Simulation summary

| formula | space group | system | functional | remark | result |
|---|---|---|---|---|---|
| zinc-blende GaAs | F-43m | vacancy of Ga, charge -1, spin 1, about C3v symmetry | PBEsol on HSE06 geometries | probably depends on the cell's size | net spin on all the As atoms 1.65 electrons; net spin on all the Ga atoms 0.35 electrons |
| gaseous MnMe(CO)2 | - | name: dicarbonyl(methyl)manganese | CCSD(T)//ωB97X-D3(BJ) | not checked against measurements; spin-contaminated | anion vertical detachment energy 1.72 eV |
| stannite-type Cu2HgSnTe4 | - | r2SCAN structure | r²SCAN with spin–orbit coupling + Boltzmann transport with a constant relaxation time | the same calculation in r2SCAN missed its lab check on Hall coefficients for a constant mean free path; without dispersion, so weakly bound layers or chains may lie too far apart; its Fermi surface is small, so slight doping could change this greatly; it has a gap, or nearly one, in some functional, so may be no metal | ordinary weak-field Hall coefficient at 295 K (negative if electron-like) (field along a) -611 ×10⁻¹⁰ m³/C; ordinary weak-field Hall coefficient at 295 K (negative if electron-like) (field along c) -760 ×10⁻¹⁰ m³/C; ordinary weak-field Hall coefficient at 295 K (negative if electron-like) (averaged over directions) -661 ×10⁻¹⁰ m³/C |
| decomposition of adsorbed CCHC(O)CHCC to adsorbed CCCHCO and adsorbed CHC on the Mo(110) surface | - | - | rev-vdW-DF2 | not checked against measurements | reaction energy (each species adsorbed separately) -0.42 eV |
| GaN(10-10) with all top-layer Ga and N atoms singly terminated by NH2 and H, respectively | - | etch step *Ga + *NH2 + HF(g) → *Ga-F + NH3(g) (HF turning NH2 into NH3), 0.99 nm² cell | r²SCAN+rVV10 | not checked against measurements; a barrierless path may exist; a higher saddle may lie on the way; the saddle covers only a later part of the step; the saddle covers only part of the step | reverse barrier (from the adsorbed products) 0.72 eV |
| aqueous conversion of [CeF2(H2O)6]⁺ (dodecahedral, doublet) to [CeF2(H2O)5]⁺ (pentagonal bipyramidal, doublet) | - | balanced by liquid water | r²SCAN-D4/SMD//B3LYP-D4 with no outer waters | not checked against measurements; Ce's f orbital was held fixed, which can move it by several kJ/mol | standard Gibbs energy change at 25 °C 5.4 kJ/mol |
| isolated neutral Ir–Pt diatomic system | - | lowest electronic state found, head-on collision, by centre-of-mass energy | scalar-relativistic Hartree-Fock | not checked against measurements; lacks spin-orbit coupling, which matters here | distance of closest approach (at 1 eV) 2.104 Å; distance of closest approach (at 3 eV) 1.956 Å; distance of closest approach (at 10 eV) 1.742 Å; distance of closest approach (at 30 eV) 1.508 Å; distance of closest approach (at 100 eV) 1.244 Å; distance of closest approach (at 300 eV) 1.013 Å |
| hydroxylated m-HfO2(-111) with terminal and bridging OH coverages of 2.3 and 2.3 nm⁻² | - | C atom (bonded to 2 H, C and Ru; one of 2 alike) of intact adsorbed tricarbonyl(2,3-dimethylbutadiene)ruthenium, coverage 0.76 per nm² | r²SCAN+rVV10 | - | bond length C-H 1.08 Å; bond length C-C 1.44 Å; bond length C-Ru 2.21 Å; height above the adsorbate-free surface's top heavy atom 4.3 Å |
| gas-phase reaction ReI6 → ReI5 + I | - | - | PBE0-D3(BJ) | the functionals disagree widely; a species has a lower, rearranged form | bond dissociation enthalpy at 298 K 35.5 kJ/mol; reaction entropy at 298 K and 1 bar 123 J/(mol K) |
| gas-phase DEA reaction CHClBr + e⁻ → CHCl⁻ + Br | - | - | B2GP-PLYP-D3(BJ)//ωB97X-D3(BJ) | not checked against measurements | thermochemical threshold energy at 0 K 1.76 eV |
| the first transition state in the aqueous cleavage of the Si-C bond of Si(OH)3-CH2NH2 (a cluster model of a low-k film, as made or after a plasma) by water | - | 3 further explicit waters, in pure water, associative path; at this point: Si-O forms | ωB97M-V/SMD//B3LYP-D4 | - | Si-C Wiberg bond order (bond to the leaving group) 0.72; intrinsic atomic orbital charge on the central Si 1.80 e; intrinsic atomic orbital charge on the leaving C -0.58 e; Si-O Wiberg bond order (forming bond) 0.21 |
| amorphous InGaZnO4 of low density (5.53 g/cm³) | - | O atom (bonded to 3 In and 1 Zn; to 3 In without the defect; 3.90 Å from the defect) at interstitial H (charge +1; as a hydroxyl; nearest metals Zn at 2.4 Å, Zn at 2.5 Å, Zn at 2.7 Å, In at 3.1 Å and Ga at 3.4 Å) | DFT-r2SCAN | such values missed their lab check; a learned potential made the glass; includes a lasting rearrangement of the glass | quadrupole coupling C_Q of ¹⁷O 2.40 MHz; field-gradient asymmetry η 0.66 |
| scission of SiHI* into SiI* and H* on the (011) face of IrSi terminated by Si (axes b < a < c) | - | - | rev-vdW-DF2 | this method missed its lab check; the saddle has no imaginary mode on a rigid slab | activation barrier from the adsorbed reactant 0.44 eV |
| F-for-S substitution in a freestanding 1T-phase HfS2 monolayer | - | - | DFT-HSE06 | depends on the cell's size; not checked against measurements | formation energy when neutral (from F2 gas and α-S) -1.66 eV |
| the reaction cyclo[CH(CH2CH3)CH2CH2CH2CH2]* → cyclo[C(CH2CH3)CH2CH2CH2CH2]* + H* on Ir(211) | - | - | r²SCAN+rVV10//rev-vdW-DF2 | not checked against measurements | reaction energy (each species adsorbed separately) -0.80 eV |
| the gas-phase dissociative ionization e⁻ + PtS → Pt⁺ + S + 2 e⁻ | - | - | ωB97M-V//ωB97X-D3(BJ) | not checked against measurements; unsure, as CCSD(T) disagrees; includes a large, rough spin-orbit shift | thermochemical threshold energy at 0 K 12.37 eV |